Simulation summary

CoLa2O12Sr2W2 (space group R-3m) by PET-OMat-S (machine-learned potential) (remark: without LO-TO splitting) -> highest optical phonon frequency at Γ 824 cm^-1